First-principles data

Compound	Case	Theory	Remark	n<sub>s</sub>(defect) − n<sub>s</sub>(no defect) within the same atom's sphere
a-Ga-Zn-O (cation ratio Ga:Zn = 1:1)	Ga atom (with a share of the trapped electrons; neighbours O at 1.88 and 1.92 Å; H at 1.65 Å; nearest metal Ga at 2.52 Å; 1.15 Å from the defect) at an O vacancy holding one H (charge -1; as H on metal; the missing O was bonded to 2 Ga and 1 Zn; nearest metals Ga at 1.2 Å, Ga at 1.7 Å, Zn at 2.7 Å, Ga at 3.5 Å and Zn at 3.6 Å)	DFT-r2SCAN	a learned potential made the glass; metals trap two of the electrons	0.11
amorphous In-Ga-Zn oxide (In:Ga:Zn = 5:1:6)	In atom (with a share of the trapped electrons; neighbours O at 2.10, 2.15, 2.18 and 2.58 Å; nearest metal Zn at 2.65 Å; 4.13 Å from the defect) at interstitial H (charge -1; as a hydroxyl; nearest metals Zn at 2.5 Å, Zn at 2.6 Å, Ga at 2.6 Å, Zn at 2.7 Å and Zn at 3.0 Å)	DFT-r2SCAN	a learned potential made the glass; it may ionize in a larger cell; metals trap two of the electrons, and in HSE06 such forms are almost never as stable as charge +1; includes a lasting rearrangement of the glass	0.16
a-Ga-Zn-O (cation ratio Ga:Zn = 5:1)	Ga atom (with a share of the trapped electrons; neighbours O at 1.86, 1.88 and 1.98 Å; nearest metal Ga at 2.38 Å; 1.7 Å from the defect) at an O vacancy with one H 3.9 Å away (charge -1; as H on metal; the missing O was bonded to 2 Ga and 2 Zn; the metals nearest to the vacant site are Ga at 1.4 Å, Ga at 1.7 Å, Ga at 2.1 Å, Ga at 3.0 Å and Ga at 3.6 Å)	DFT-r2SCAN	a learned potential made the glass; metals trap two of the electrons	0.14
amorphous Ga-Zn oxide (Ga:Zn = 2:1)	Ga atom (with a share of the trapped electrons; neighbours O at 1.91, 1.91, 2.04 and 2.28 Å; nearest metal Ga at 2.46 Å; 4.2 Å from the defect) at interstitial H (charge -1; as a hydroxyl; nearest metals Zn at 2.4 Å, Ga at 2.4 Å, Ga at 2.4 Å, Zn at 2.5 Å and Ga at 2.6 Å)	DFT-r2SCAN	a learned potential made the glass; metals trap two of the electrons; includes a lasting rearrangement of the glass	0.05
amorphous indium gallium zinc oxide with an atomic ratio of In:Ga:Zn = 2:3:1	In atom (with a share of the trapped electrons; neighbours O at 2.12, 2.22, 2.30 and 2.40 Å; nearest metal Ga at 2.75 Å; 1.8 Å from the defect) at an O vacancy (charge 0; the missing O was bonded to 1 In, 1 Ga and 1 Zn; nearest metals In at 1.8 Å, Ga at 2.0 Å, Zn at 2.2 Å, In at 3.3 Å and In at 3.5 Å)	DFT-r2SCAN	a learned potential made the glass; includes a lasting rearrangement of the glass	0.11
amorphous Ga<sub>2</sub>O<sub>3</sub> (a-Ga<sub>2</sub>O<sub>3</sub>)	Ga atom (with a share of the trapped electrons; neighbours O at 1.88, 1.90 and 1.94 Å; nearest metal Ga at 2.37 Å; 1.02 Å from the defect) at an O vacancy with one H 3.0 Å away (charge -1; as H on metal; the missing O was bonded to 3 Ga; the metals nearest to the vacant site are Ga at 1.0 Å, Ga at 1.8 Å, Ga at 2.5 Å, Ga at 3.0 Å and Ga at 3.2 Å)	DFT-r2SCAN	a learned potential made the glass; metals trap two of the electrons; includes a lasting rearrangement of the glass	0.14
amorphous indium gallium zinc oxide with an atomic ratio of In:Ga:Zn = 2:1:1	Ga atom (with a share of the trapped electrons; neighbours O at 1.96, 2.00, 2.03 and 2.22 Å; nearest metal Ga at 2.48 Å; 1.63 Å from the defect) at an O vacancy holding one H (charge -1; as H on metal; the missing O was bonded to 1 In, 2 Ga and 1 Zn; nearest metals Ga at 1.6 Å, Ga at 1.6 Å, Zn at 2.1 Å, In at 2.1 Å and In at 3.7 Å)	DFT-r2SCAN	a learned potential made the glass; it may ionize in a larger cell; metals trap two of the electrons, and in HSE06 such forms are almost never as stable as charge +1	0.11
amorphous In-Ga oxide (In:Ga = 1:5)	Ga atom (with a share of the trapped electrons; neighbours O at 1.87 and 1.92 Å; H at 1.69 Å; nearest metal Ga at 2.47 Å; 1.69 Å from the defect) at an O vacancy with one H 2.8 Å away (charge -1; as H on metal; the missing O was bonded to 3 Ga; the metals nearest to the vacant site are Ga at 1.5 Å, Ga at 1.7 Å, Ga at 2.2 Å, Ga at 3.2 Å and Ga at 3.3 Å)	DFT-r2SCAN	a learned potential made the glass; metals trap two of the electrons, and in HSE06 such forms are almost never as stable as charge +1	0.14
amorphous indium gallium zinc oxide with an atomic ratio of In:Ga:Zn = 2:1:3	Zn atom (with a share of the trapped electrons; neighbours O at 2.00, 2.02 and 2.03 Å; nearest metal In at 2.58 Å; 2.36 Å from the defect) at interstitial H (charge -1; as a hydroxyl; nearest metals Zn at 2.4 Å, Ga at 2.4 Å, Zn at 2.4 Å, Zn at 2.7 Å and Ga at 3.1 Å)	DFT-r2SCAN	a learned potential made the glass; it may ionize in a larger cell; metals trap two of the electrons, and in HSE06 such forms are almost never as stable as charge +1	0.10
a-In-Zn-O (cation ratio In:Zn = 1:3)	Zn atom (with a share of the trapped electrons; neighbours O at 1.93 and 1.97 Å; nearest metal Zn at 2.37 Å; 1.53 Å from the defect) at an O vacancy with one H 3.2 Å away (charge -1; as H on metal; the missing O was bonded to 4 Zn; the metals nearest to the vacant site are Zn at 1.5 Å, Zn at 1.6 Å, Zn at 2.0 Å, Zn at 2.7 Å and Zn at 3.2 Å)	DFT-r2SCAN	a learned potential made the glass; it may ionize in a larger cell; metals trap two of the electrons, and in HSE06 such forms are almost never as stable as charge +1	0.12
amorphous indium gallium zinc oxide with an atomic ratio of In:Ga:Zn = 10:1:1	In atom (with a share of the trapped electrons; neighbours O at 2.14, 2.24, 2.24, 2.32 and 2.35 Å; nearest metal In at 2.93 Å; 2.67 Å from the defect) at interstitial H (charge -1; as a hydroxyl; nearest metals In at 2.5 Å, In at 2.7 Å, In at 2.8 Å, Ga at 2.8 Å and Ga at 2.9 Å)	DFT-r2SCAN	a learned potential made the glass; it may ionize in a larger cell; metals trap two of the electrons, and in HSE06 such forms are almost never as stable as charge +1	0.11
amorphous indium gallium zinc oxide with an atomic ratio of In:Ga:Zn = 1:3:2	In atom (with a share of the trapped electrons; neighbours O at 2.15, 2.26, 2.30, 2.37 and 2.62 Å; nearest metal In at 2.90 Å; 2.84 Å from the defect) at interstitial H (charge -1; as a hydroxyl; nearest metals Zn at 2.6 Å, Zn at 2.7 Å, Ga at 2.7 Å, In at 2.8 Å and Ga at 2.9 Å)	DFT-r2SCAN	a learned potential made the glass; metals trap two of the electrons, and in HSE06 such forms are almost never as stable as charge +1	0.09
amorphous indium gallium zinc oxide with an atomic ratio of In:Ga:Zn = 1:2:1	Zn atom (with a share of the trapped electrons; neighbours O at 1.94, 1.97 and 2.00 Å; nearest metal Ga at 2.51 Å; 1.54 Å from the defect) at an O vacancy (charge 0; the missing O was bonded to 2 In and 1 Ga; nearest metals Zn at 1.5 Å, Ga at 1.8 Å, In at 2.2 Å, In at 2.4 Å and In at 3.7 Å)	DFT-r2SCAN	a learned potential made the glass	0.06
a-InGaZnO<sub>4</sub> (cooling rate 3 K/ps)	In atom (with a share of the trapped electrons; neighbours O at 2.27, 2.31 and 2.37 Å; nearest metal Zn at 3.00 Å; 2.82 Å from the defect) at interstitial H (charge -1; as a hydroxyl; nearest metals Ga at 2.3 Å, Zn at 2.4 Å, Zn at 2.5 Å, Zn at 2.6 Å and In at 2.6 Å)	DFT-r2SCAN	a learned potential made the glass; it may ionize in a larger cell; metals trap two of the electrons, and in HSE06 such forms are almost never as stable as charge +1	0.32
amorphous In<sub>2</sub>O<sub>3</sub> (a-In<sub>2</sub>O<sub>3</sub>)	In atom (with a share of the trapped electrons; neighbours O at 2.11, 2.24, 2.36 and 2.37 Å; nearest metal In at 2.82 Å; 2.71 Å from the defect) at interstitial H (charge -1; as a hydroxyl; nearest metals In at 2.5 Å, In at 2.6 Å, In at 2.7 Å, In at 2.8 Å and In at 2.9 Å)	DFT-r2SCAN	a learned potential made the glass; it may ionize in a larger cell; metals trap two of the electrons, and in HSE06 such forms are almost never as stable as charge +1; includes a lasting rearrangement of the glass	0.13